Within HSE06+D3, monoclinic Au₂N₂C₂SO in Pm ((001)-plane biaxial strain: +3%) is found to have a calculated band gap of 3.1 eV.
SnPb3SSe3 in R3m was studied in DFT (r2SCAN) (remark: doubtful), where its hole mass (harmonic mean over directions) equals 0.111 m_e.
tetragonal Ti₂WNbC₄ in P4mm was studied in DFT (r2SCAN), where its energy of formation equals -0.7 eV/atom.
tetragonal SrRu₂Si₂ in I4/mmm was studied in hybrid DFT (HSE06), where its volume equals 18 Å³/atom.
orthorhombic Mg₂PbSnSe₄ in Pmm2 was studied in DFT (PBEsol) (remark: doubtful), where its mean electronic relative permittivity equals 13.76 and its long-wavelength refractive index (mean over directions) equals 3.709.
tetragonal strontium trisulfide in P4̄2₁m was studied in DD-r2SCANH, where its calculated band gap equals 2.9 eV.
Within DFT (PBEsol), Hf2CrN in P63/mmc (remark: not the ground state) is found to have a lowest optical phonon at the zone centre (negative if imaginary) of 42.36 cm⁻¹.
Within DFT (PBEsol), tetragonal TaCoIr₂ in I4̄m2 is found to have a density of states within about 0.2 eV of the Fermi level of 0.905 states/eV per atom and a mean Fermi velocity of 2.709 10⁵ m/s.
Within HSE06+D3(BJ), trigonal Y₃BiSe₄F₄ in P3m1 is found to have a bulk modulus of 81 GPa.
Within DFT (r2SCAN), tetragonal AuIn₅ in P4/mmm is found to have a volume of 24 Å³/atom.
Within rSCAN, orthorhombic Ni₂AgSn in Cmcm is found to have a calculated band gap of 0.0 eV.
tetragonal KMnSe₂ in I4̄m2 (fixed KMnTe₂ cell) was studied in PBEsol+SOC, where its calculated band gap equals 0.0 eV.
Within DFT (PBEsol), PbMgCd2TeSSe2 in P1 is found to have a mean electron mass of 0.29 m_e.
rhombohedral LuSc₂AlN₄ in R3m was studied in hybrid DFT (HSE06), where its calculated smallest direct gap equals 2.496 eV.
rhombohedral Zr₂VFe₃ in R3̄m (under 4 GPa) was studied in PBEsol+DMFT, where its largest lasting moment of a d shell in the paramagnet equals 0.690 μB, its largest instantaneous moment of a d shell equals 1.942 μB and its mass enhancement of the quasiparticles equals 1.770.
Within DFT (r2SCAN), cubic barium zirconium sulfide in Pm3̄m is found to have a lowest optical phonon at the zone centre (negative if imaginary) of 26.85 cm⁻¹ and a birefringence (extraordinary less ordinary index) of 0.000.